crystal, symmetry, method, result
Sr3IrIn, "Pmmn, #59", r²SCAN, bandwidth of hyperbolic dispersion 0.00 eV; average interband dielectric loss factor ε″ over the 800–2500 nm band 25
Ba2Ag3Ga4Sn, "P-4m2, #115", r²SCAN, interband ε2 at 3 eV 11; interband ε2 at 5 eV 5.3